Calculated properties

Formula  Functional  Remark  Result
Hf<sub>33.7</sub>Al<sub>5.5</sub>O<sub>31</sub>N<sub>29.8</sub> glass  r2SCAN with HSE06's shift  a learned potential made the glass  calculated optical band gap (Tauc) 3.371 eV; refractive index at a wavelength of 633 nm 2.418
amorphous Ti84Ga16 oxide  r2SCAN with HSE06's shift  a learned potential made the glass  calculated optical band gap (Tauc) 4.018 eV; refractive index at a wavelength of 633 nm 2.352
Al<sub>24.8</sub>B<sub>18</sub>O<sub>43.5</sub>N<sub>13.7</sub> glass  r2SCAN with HSE06's shift  a learned potential made the glass  calculated optical band gap (Tauc) 5.440 eV; refractive index at a wavelength of 633 nm 1.724
Si-Al-B-Zr-O glass (cation ratio Si:Al:B:Zr = 32:31:31:6)  r2SCAN with HSE06's shift  a learned potential made the glass  calculated optical band gap (Tauc) 6.046 eV; refractive index at a wavelength of 633 nm 1.579
Zr-doped Ta<sub>2</sub>O<sub>5</sub> glass (10 cation % Zr)  r2SCAN with HSE06's shift  a learned potential made the glass  calculated optical band gap (Tauc) 4.615 eV; refractive index at a wavelength of 633 nm 2.129
Si-Al-B-O glass (cation ratio Si:Al:B = 58:32:10)  r2SCAN with HSE06's shift  a learned potential made the glass  calculated optical band gap (Tauc) 6.815 eV; refractive index at a wavelength of 633 nm 1.512
Hf-Si-Zr-Al-O glass (cation ratio Hf:Si:Zr:Al = 70:16:8:6)  r2SCAN with HSE06's shift  a learned potential made the glass  calculated optical band gap (Tauc) 5.510 eV; refractive index at a wavelength of 633 nm 1.993
amorphous As33Ag17S50  r2SCAN with HSE06's shift  a learned potential made the glass; this method failed a lab check: Tauc gap, between like materials  calculated optical band gap (Tauc) 1.461 eV
Al-Mg-Si-O glass (cation ratio Al:Mg:Si = 40:31:29)  r2SCAN with HSE06's shift  a learned potential made the glass  calculated optical band gap (Tauc) 5.668 eV; refractive index at a wavelength of 633 nm 1.620
silicon-tellurium-sulfur glass (20 at.% Si, 27 at.% Te and 53 at.% S)  r2SCAN with HSE06's shift  a learned potential made the glass; this method failed a lab check: Tauc gap, between like materials  calculated optical band gap (Tauc) 1.132 eV